Calculated properties

a Ga vacancy with added 3 H near the interface of amorphous SiO2 on amorphous InGaZnO4 (2.6 Å into the amorphous InGaZnO4 from interface 1) was studied in HSE (remark: one site in one model; the passivant doesn't stay bonded at the defect), where its net spin moment of the cell at charge +4 equals 0.00 Bohr magnetons.
Within r²SCAN, the Be–P complex (Be_Si–P_Si) in 4H-SiC (4H polytype, charge 0, C1 symmetry, atom: the defect's Be, with 4 C as neighbours) is found to have an Einstein wavenumber ν̃_E in the stiffest direction with the remaining atoms held fixed of 616 1/cm, a ν̃_E (intermediate-stiffness axis, all other atoms fixed) of 573 1/cm and a lowest principal Einstein frequency of the atom with the rest of the lattice held fixed of 391 1/cm.
Within HSE, F on O's site in amorphous In2O3 (at an O site originally bonded to In at 2.09 Å, In at 2.10 Å, In at 2.17 Å) (remark: a learned potential made the glass; not checked against measurements; one site in one model) is found to have a Fermi level, counted upwards from the conduction band minimum, at which the ion takes two electrons and parts into a neutral O vacancy and a distant ion (charge +1) of 1.28 eV.
A surface O atom (bonded to Si, and to N of the adsorbate; 0.1 Å above the adsorbate-free surface's top heavy atom) beside reacted atomic N (turned into NH (with H from the slab, on O)) on α-cristobalite SiO2 (101) with silanol number αOH = 4.9 nm⁻² (single silanols) (coverage = 0.61/nm2) was studied in HSE06 ΔSCF on r²SCAN+rVV10 geometries (remark: its lab check passed, but had no case like this; other products may be lower), where its binding energy Eb of the oxygen 1s level with respect to the vacuum level of the surface without adsorbates (calibrated to one measured line) equals 539.66 eV and its XPS chemical shift of O 1s from the substrate component equals 1.70 eV.
Within r²SCAN, monoclinic (P21/c) ZrO2 with Ge on 3.12% of the cation sites and Ce on 3.12% of the cation sites (stress-free, one quasi-random Zr30GeCeO64 cell) (remark: not checked against measurements) is found to have a relative energy with respect to the ferroelectric Pca2_1 phase of -40.6 meV per formula unit.
An O atom (neighbours In at 2.15 Å (which has 5 O), In at 2.17 Å (5 O), In at 2.27 Å (6 O), In at 2.38 Å (6 O); 2.65 Å from the defect) at an O vacancy (charge +2; the missing O was bonded to 4 In; nearest metals In at 2.2 Å, In at 2.4 Å, In at 2.5 Å, In at 2.8 Å and Zn at 3.3 Å) in amorphous In-Ga-Zn-O (In:Ga:Zn = 3:1:1) was studied in r²SCAN with a full core hole (remark: such values missed their lab check; a learned potential made the glass; includes a lasting rearrangement of the glass), where its defect-induced shift of the same atom's O K-edge onset equals -0.38 eV and its shift in the center of gravity of the O K-edge absorption relative to the same atom without the defect equals -0.33 eV.
the reactant complex of the gas-phase oxidative addition Ru(tmm)(CO)2 + Cl2 → Ru(tmm)Cl2(CO)2 (singlet; tmm: trimethylenemethane) was studied in ωB97M-V//ωB97X-D3(BJ) (remark: not checked against measurements), where its enthalpy relative to the separated reactants at 298 K equals -67.4 kJ/mol.
Within r²SCAN, Ge-site Zn (Zn_Ge) in rutile GeO2 (total magnetization (μB): 1 for q = -1, 0 for q = -2) is found to have a generalized coordinate change ΔQ, charge states -1/-2 of 0.85 amu^½ Å and a maximum ionic displacement between the -1 and -2 charge states of 0.05 Å.
Within r²SCAN ΔSCF, N on P's site next to O on P's site in zinc-blende GaP in F-43m (charge +1, atom: Ga with 1 N at 1.96 Å and 2 P at 2.34 Å, 2.0 Å from the defect) (remark: such values missed their lab check, which had only other elements; one k-point can split like atoms by about 0.3 eV) is found to have a change in gallium 2p binding energy from its perfect-crystal value of 1.18 eV, an initial-state contribution to the Ga 2p core-level shift relative to the perfect crystal of 1.06 eV and a final-state term of the Ga 2p CLS (referenced to the defect-free bulk) of 0.12 eV.
A free-standing 1.49 nm diameter [110] nanowire of AuAl2 in Fm-3m (41 atoms per repeat, as Al27Au14) was studied in RPBE on rescaled r²SCAN geometries (remark: this method missed its lab check on elements' work functions; partly reconstructed from the ideal cut), where its Φ equals 4.11 eV.
one C atom replacing Si in the vicinity of the SiO2/4H-SiC(1-100) interface (1.3 Å into the amorphous SiO2 from interface 1, at a site bonded to 4 O, Fermi level at the VBM of 4H-SiC, against graphite and Si) was studied in r²SCAN (remark: one site in one model; not checked against measurements), where its E_f (q = +1) equals 7.63 eV and its E_f (q = 0) equals 7.04 eV.
A Ga atom (bonded to 4 O; 2.79 Å from the defect) at an O vacancy with one H 4.2 Å away (charge -1; as H on metal; the missing O was bonded to 2 In and 1 Zn; the metals nearest to the vacant site are In at 1.6 Å, In at 1.8 Å, Zn at 2.2 Å, Zn at 2.6 Å and In at 3.4 Å) in low-density amorphous InGaZnO4 (5.24 g/cm³) was studied in HSE06 on r²SCAN geometries (remark: such values missed their lab check; a learned potential made the glass; metals trap two of the electrons, and in HSE06 such forms are almost never as stable as charge +1), where its C_Q(⁷¹Ga) equals 21.1 MHz.
The N–N complex (N_O–N_O) in hafnon (HfSiO4) (charge -1, spin 1/2, about C1 symmetry, nucleus: Hf with 7 O at 2.10 to 2.34 Å and 1 N at 2.19 Å, 4.74 Å from the atom with the most spin) was studied in r²SCAN on HSE06 geometries (remark: this charge is never the stable one), where its N↑ − N↓ in the atom's Voronoi cell equals 0.011 electrons.
The Li–Na complex (Li_Mg–Na_Mg) in MgO (charge -1, spin 1/2, about Cs symmetry, nucleus: Mg with 6 O at 2.03 to 2.12 Å, 2.11 Å from the atom with the most spin) was studied in r²SCAN on HSE06 geometries (remark: HSE06, which gave the structure, may spread the hole too far; the isotropic part lacks core polarization), where its isotropic HFCC of magnesium-25 equals 3.52 MHz and its ²⁵Mg axial hyperfine parameter b (A∥ = a + 2b) equals -0.48 MHz.
Within r²SCAN, the Be–F complex (Be_Ga–F_N) in GaN (charge -1, atom: F with 1 Be at 1.63 Å and 1 Ga at 1.97 Å, part of the defect) is found to have a ground-state Bader charge of F of -0.90 e.
The reaction N-SiH2(NH2)* + NH3 → N-SiH(NH2)2* + H2 (co-reactant's ligand exchange; following N-H* + SiH2(NEt2)2 → N-SiH2(NEt2)* + HNEt2 and then N-SiH2(NEt2)* + NH3 → N-SiH2(NH2)* + HNEt2; the grafted Si is bonded to one NH of the surface) on β-phase Si3N4(0001) at coverages of 6.0 NH2 nm⁻² and 6.0 NH nm⁻² (in-plane supercell area of 1.50 nm²) was studied in transition-state theory on HSE06-D3(BJ)//r²SCAN+rVV10 with a CCSD(T) cluster correction (remark: r2SCAN+rVV10 missed its lab check on barriers), where its log10 k for the surface reaction of the adsorbed reactant (k in s⁻¹, 300 °C) equals -2.8 and its log10 k for the surface reaction of the adsorbed reactant (k in s⁻¹, 400 °C) equals -0.8.
the reaction HCOOH* → HCOO* + H* on Ru(0001) precovered with 2.5 acac per nm² (1.59 nm² cell, acac: acetylacetonate) was studied in harmonic transition-state theory on optB88-vdW//rev-vdW-DF2 (remark: the same calculation in rev-vdW-DF2 missed its lab check on clean surfaces' barriers), where its log10(k1/s⁻¹), forward step, T = 200 °C equals 12.3, its log10(k1/s⁻¹), forward step, T = 300 °C equals 12.7, its log10(k1/s⁻¹), forward step, T = 400 °C equals 12.9 and its log₁₀(k_−1/s⁻¹), reverse step, per site with θ = 1 for each reacting adsorbate, T = 300 °C equals -0.6.
Within GGA-PBEsol, the band of the wag of NH2 bonded to Al (one mode per cell) at the reacting site after the step N-H* + Hf(NMe2)4 → N-Hf(NMe2)3* + HNMe2 on (10-10) surface of AlN with one NH2 group bonded to each outermost aluminum and one hydrogen atom to each outermost nitrogen (in-plane cell area of 0.9 nm²) (remark: not checked against measurements; the product may have lower forms; less sure, as it couples to atoms that were held) is found to have an integrated IR absorption intensity per cell, polarised along the surface normal of 2.3 km/mol.
the gas-phase dissociation Ga(NHMe)3 → Ga(NHMe)2 + NHMe was studied in CCSD(T)//ωB97X-D3(BJ) (remark: not checked against measurements), where its bond strength (BDE, 0 K) equals 3.59 eV.
Within RPBE//r²SCAN+rVV10, the reaction AsH2C(CH3)3(g) → AsHC(CH3)3* + H* (dissociative adsorption) at two neighbouring top atoms (bare Si and bare Si) on H-covered Si(111) surface, apart from the reacting sites (A = 1.15 nm² per surface cell) (remark: r2SCAN+rVV10 missed its lab check on barriers) is found to have an Ea from the adsorbed state of 0.05 eV, a transition state energy with respect to the isolated reactants of -0.38 eV and an activation energy of the reverse reaction of 1.45 eV.
A C atom (in C9H21O3Ti; bonded to 3 H and C; one of 6 alike) of the adsorbed product of the step O-H* + Ti(OiPr)4 → O-Ti(OiPr)3* + iPrOH on hydroxylated anatase TiO2(001) surface (4.7 terminal OH/nm²) (coverage = 0.78/nm2) was studied in r²SCAN ΔSCF on r²SCAN+rVV10 geometries (remark: not checked against measurements; the real surface's full reconstruction is left out; the product may have lower forms), where its core-level C 1s binding-energy shift (relative to C bonded to 3 H and C in gaseous Ti(OiPr)4) equals -0.39 eV and its initial-state part of the C 1s shift (relative to C bonded to 3 H and C in gaseous Ti(OiPr)4) equals 0.49 eV.
La-site Sn (Sn_La) in A-type La2O3 (charge 0, spin 1/2, about C3v symmetry, nucleus: La with 7 O at 2.35 to 2.71 Å, 3.63 Å from the atom with the most spin, mean of 3 alike) was studied in DD-PBE0 on HSE06 geometries (remark: this charge is never the stable one), where its N↑ − N↓ in the atom's Voronoi cell equals 0.003 electrons.
Within HSE, the Mg–N complex (Mg_B–N_B) in h-BN (in the 0 charge state, C1 point group, lattice fixed at experiment) is found to have a shortest N–N bond length at the defect of 1.312 Å.
Interstitial Cl diffusion in MoN in Pnma (at the energy minimum Cl displaces one N atom and sits on its lattice site) was studied in RPBE on rescaled r²SCAN geometries (remark: not checked against measurements; the small cell strains the interstitial, raising its energy; the small cell strains the saddle, raising its energy; an unconverged hop may be higher; a lower path may have been missed), where its 3D migration energy barrier Em without zero-point correction equals 4.73 eV and its migration energy Em for three-dimensional diffusion including r2SCAN ZPE equals 4.71 eV.